Computed values

## Ag₂SiSe₃ (Cm)
DFT-HSE06 results
theoretical energy band gap: 0.59 eV

## WS₂O (P4/mmm)
DFT-HSE06 results
theoretical energy band gap: 0.00 eV

## Ti₂CoGa₃ (P6₃/mmc)
DFT-PBEsol results
theoretical energy band gap: 0.00 eV

## α-RuP₄ (P2₁/c), (010) surface, slab thickness = 4.7 Å
HSEsol results
theoretical energy band gap: 0.95 eV
measured: bulk RuP4 (r, CdP4 type, P21/c): band gap 0.38 eV (powder, 300 to 500 K, thermal gap, twice the resistivity activation energy, resistivity vs temperature)

## Nb₃Co₂RuSi₃ (Amm2)
DFT-r2SCAN results
theoretical energy band gap: 0.00 eV

## Ba₂CuO₄ (I4/mmm), (001) surface, slab thickness = 12.8 Å
DFT-HSE06 results
theoretical energy band gap: 0.00 eV

## AgH₃NBr (P2₁/m)
HISS results
theoretical energy band gap: 4.40 eV

## Ba₃Ca (P6̄m2), (112̄0) surface, slab thickness = 8.4 Å
HSEsol results
theoretical energy band gap: 0.00 eV